Crystal	Symmetry	Method	Result	experiment
NaBeP	Pnma	r2SCAN+rVV10	total magnetic moment per atom 0.00 μ_B/atom	-
Sr3CaS4	R-3m	r2SCAN+rVV10	atomic volume 26.1 Å³ per atom	-
ReNiO4	P21/c	r2SCAN+U	E_form -1.60 eV/atom	-
Mo4HgNa11F22	P1	r2SCAN+U	E_form -2.79 eV/atom	-
BiSn5Ce2	I4/mmm	r²SCAN	calculated band-gap energy 0.00 eV	-
AlMo2Ti2C3	P63/mmc	r²SCAN	theoretical density 6.28 g/cc; decomposition energy ΔEd (compound minus competing phases) -13 meV per atom; cohesive energy (E_coh) 6.53 eV/atom; total DOS at the Fermi energy 0.34 per eV per atom	density 6.15 g/cm³ (polycrystal, hot-pressed, 99% dense)
CrBaSeS	P21/m	GGA-PBE	E_form -1.26 eV/atom	-
PbK6	R-3	r²SCAN	atomic volume 67.8 Å³ per atom	-